compound  case  method  remark  result
rock salt ZnO with In on 4.17% of the cation sites and compensating vacancies on 2.08% of the cation sites  stress-free, one quasi-random Zn45In2O48 cell  GGA-PBEsol  the same calculation in r2SCAN+rVV10 missed its lab check  total energy difference with respect to the wurtzite phase 181.3 meV per formula unit
amorphous InGaZnO₄ with a low mass density of 5.24 g cm⁻³  nearest metal to an H on metal at an O vacancy holding two H (charge 0)  LAK on r2SCAN geometries  such values missed their lab check; a learned potential made the glass; most sites include a lasting rearrangement of the glass  mean abs(C_Q) of ⁶⁷Zn for 5 sites with Zn as that atom 26.7 MHz; minimum absolute nuclear quadrupole coupling constant C_Q of zinc-67 among 5 sites where that atom is zinc 16.3 MHz; unsigned ⁶⁷Zn QCC (C_Q), max. over 5 Zn sites 34.5 MHz; spread (1 s.d.) in the absolute value of the nuclear quadrupole coupling constant C_Q of ⁶⁷Zn among 5 sites where the atom is zinc 7.2 MHz